Calculated properties

When Ta2Ni3S8 in Pbam is calculated with strained cells' stresses (r2SCAN), the longitudinal modulus M passed to AMSET is 79 GPa.

When melilite-type ZnBa2Ge2O7 is calculated with strained cells' stresses (r2SCAN), the longitudinal modulus M passed to AMSET is 132 GPa.

When CuZn2AlTe4 in I-42m is calculated with strained cells' stresses (r2SCAN), the longitudinal modulus M passed to AMSET is 88 GPa.

When spinel zinc indate in Fd-3m is calculated with strained cells' stresses (r2SCAN), the longitudinal modulus M passed to AMSET is 243 GPa.

When chalcopyrite ZnSnAs2 in I-42d is calculated with strained cells' stresses (r2SCAN+rVV10), the longitudinal modulus M passed to AMSET is 113 GPa.

We ran strained cells' stresses (r2SCAN) on CdAg2SiS4 in Pmn21 and found that its longitudinal modulus M passed to AMSET is 82 GPa.

We ran strained cells' stresses (r2SCAN+rVV10) on Cd4ZnSe5 in R3m and found that its longitudinal modulus M passed to AMSET is 77 GPa.

We ran strained cells' stresses (r2SCAN+rVV10) on Sn2Be2AsP3 in C2 and found that its longitudinal modulus M passed to AMSET is 149 GPa.

We ran strained cells' stresses (r2SCAN) on Cu2BeSiS4 in I-42m and found that its longitudinal modulus M passed to AMSET is 155 GPa.

When Y2TeS2 in Immm is calculated with strained cells' stresses (r2SCAN), the longitudinal modulus M passed to AMSET is 84 GPa.

We ran strained cells' stresses (r2SCAN+rVV10) on PbSb2Te4 in R-3m (temperature: 600, carriers: holes, doping: 19) and found that its longitudinal modulus M passed to AMSET is 62 GPa.

When CdGeAsP in I212121 is calculated with strained cells' stresses (r2SCAN), the longitudinal modulus M passed to AMSET is 114 GPa.